Simulation summary

K2SrNb6Cl18 (R-3) by DFT-r2SCAN => B/G 1.80, longitudinal wave speed c$_{L}$ 3.48 km s⁻¹, transverse speed of sound 1.97 km s⁻¹, average sound velocity 2.19 km s⁻¹, Debye temp. 224 K, minimal lattice thermal conductivity (k$_{min}$) 0.49 W/m-K
K$_{3}$GdAs$_{2}$S$_{8}$ (C2/c, no. 15) by r2SCAN+rVV10 => formation energy per atom -1.08 eV/atom
Ba$_{2}$Ca$_{4}$Bi$_{3}$F$_{2}$ (I4/mmm, no. 139) by r2SCAN+rVV10 => magnetic moment 0.09 μB/atom
Ti$_{2}$Ta (P-1, no. 2) by DFT-r2SCAN => electric field gradient (EFG) V$_{zz}$ at tantalum nuclei 7.78 ×10²¹ V/m², Ta-site field-gradient asymmetry parameter 0.75, Ta quadrupolar coupling constant C$_{Q}$ (absolute value) 596 MHz, highest pure quadrupole resonance frequency of tantalum 120 MHz
KDP (KDP) (I-42d, no. 122) by DFT-r2SCAN => energy above the convex hull 10 meV per atom, cohesive energy E$_{c}$ 4.49 eV/atom, ρ$_{calc}$ 2.38 g/cc [observed: density 2.338 g/cm³ (tetragonal, specific gravity)]
Cr2ReO6 (P42/mnm) by r2SCAN+U => average net Bader charge per Cr atom 1.93 e, average net Bader charge per Re atom 2.87 e, average net Bader charge per O atom -1.12 e
Rb$_{2}$Cd$_{3}$(SO$_{4}$)$_{3}$(OH)$_{2}$·2H$_{2}$O (Cmc2$_{1}$, no. 36) by r2SCAN + spin-orbit coupling => valence-band spin-splitting energy 1 meV, spin-splitting energy ΔE (CB) 0.00 meV
Sr$_{2}$Pt$_{2}$GaSn$_{3}$ (Cm, no. 8) by DFT-r2SCAN => second-order elastic constant C$_{44}$ 55.8 GPa, second-order elastic constant C$_{55}$ 21.8 GPa, second-order elastic constant C$_{66}$ 23.4 GPa, second-order elastic constant C$_{15}$ -3.6 GPa, second-order elastic constant C$_{25}$ 0.1 GPa, second-order elastic constant C$_{35}$ -0.8 GPa
CsTlInCl$_{3}$ (C2/m, no. 12) by r2SCAN+rVV10 => electron effective mass along a direction 21° from [10−1] 1.2 mₑ, effective electron mass in the b direction 1.3 mₑ, electron effective mass along a direction 14° from [101] 2.1 mₑ
Ni$_{6}$SnAs (P4/mmm, no. 123) by DFT-r2SCAN => ⟨V$_{Bader}$⟩(Ni) 11.0 Å3, ⟨V$_{Bader}$⟩(Sn) 14.7 Å3, ⟨V$_{Bader}$⟩(As) 14.0 Å3
Ca2NiCuN (P4/mmm) by DFT-r2SCAN => formation energy per atom -0.44 eV/atom
Gd$_{2}$B$_{5}$ (P2$_{1}$/c, no. 14) by DFT-r2SCAN => reflectivity (450 nm) 39 %, reflectivity (550 nm) 44 %, reflectivity (633 nm) 44 %, reflectivity (650 nm) 44 %
ScPt$_{2}$Sn (Pmmn, no. 59) by DFT-r2SCAN => 3d-projected local density of states at the Fermi level per eV per scandium atom 0.61, 5d-projected local density of states at the Fermi level per eV per platinum atom 0.33, 5s-projected local density of states at the Fermi level per eV per tin atom 0.057, 5p-projected local density of states at the Fermi level per eV per tin atom 0.45
Ra2AmSnO6 (Fm-3m) by DFT-r2SCAN => atomic volume 16.0 Å³ per atom
Ti5NiPd4 (P4/mmm) by DFT-r2SCAN => shear modulus 56.7 GPa, elastic modulus 152 GPa, Poisson's ratio ν 0.34, ρ$_{calc}$ 8.00 g/cc, bulk modulus under hydrostatic loading 161 GPa, universal anisotropy factor A$_{U}$ 0.96
TaCoRhGa (F-43m, no. 216) by DFT-r2SCAN => saturation magnetic polarisation J$_{s}$ 0.41 T, spin polarisation at the Fermi level 100 %